Computed values

compound; symmetry; case; method; remark; result
Mn3GeC; R-3m; -; DFT-r2SCAN; -; "lattice constant a 5.709 Å; lattice constant c 6.989 Å"
SiS2; P21/c; Cd_{Si}, 1 in 12; r2SCAN+D3(BJ); -; "lattice constant a 6.769 Å; lattice constant b 7.475 Å; lattice constant c 6.021 Å; mean distance from the doped site to its 4 nearest neighbours 2.673 Å; change in volume per atom 4.731 %"
Ba2AuP; R3m; -; DFT-HSE06; -; "lattice constant a 4.645 Å; lattice constant c 24.14 Å; density 5.550 g/cm³; mean distance to the nearest neighbour 3.262 Å; shortest distance between two atoms 3.164 Å"
TaNb2Rh3; P4/mmm; -; DFT-r2SCAN; -; "lattice constant a 2.853 Å; lattice constant c 11.52 Å"
HfTi3VN5; R3m; Mn_{V}, 1 in 4; DFT-r2SCAN; doubtful: the cells may be in different spin or electronic states, so their differences needn't come from the stated change; "lattice constant a 3.056 Å; lattice constant c 36.85 Å; mean distance from the doped site to its 6 nearest neighbours 2.178 Å; change in volume per atom 1.777 %"
Tl2CuNiF6; P4/mmm; Pb substituting for Tl, 1 in 6; DFT-PBEsol; not the ground state; "lattice constant a 4.043 Å; lattice constant c 8.334 Å; mean distance from the doped site to its 12 nearest neighbours 2.753 Å; change in volume per atom 1.038 %"
In4AlP2As3; P1; Ge_{In} (site 2 of 4), 1 in 12; DFT-r2SCAN; -; "lattice constant a 4.187 Å; lattice constant b 5.918 Å; lattice constant c 11.10 Å; mean distance from the doped site to its 4 nearest neighbours 2.480 Å; change in volume per atom -0.416 %"
W3MoSSe7; Pm; As_{Se} (site 6 of 7), 1 in 14; r2SCAN+rVV10; -; "lattice constant a 5.710 Å; lattice constant b 3.296 Å; lattice constant c 12.87 Å; mean distance from the doped site to its 3 nearest neighbours 2.528 Å; change in volume per atom -0.854 %"
Sc5Te3; P63/mcm; -; DFT-r2SCAN; -; "lattice constant a 8.526 Å; lattice constant c 5.780 Å"
Sc4TiN4; I4/m; -; DFT-r2SCAN; -; "lattice constant a 7.016 Å; lattice constant c 4.499 Å; density 4.255 g/cm³; mean distance to the nearest neighbour 2.129 Å; shortest distance between two atoms 2.127 Å"
CaAuZn3; C2/c; -; DFT-r2SCAN; -; "lattice constant a 5.824 Å; lattice constant b 11.36 Å; lattice constant c 5.805 Å"
Hf2TaS5Te; P3m1; Ti substituting for Hf (6-fold site), 1 in 8; r2SCAN+D3(BJ); -; "lattice constant a 3.561 Å; lattice constant c 18.18 Å; mean distance from the doped site to its 6 nearest neighbours 2.453 Å; change in volume per atom -1.263 %"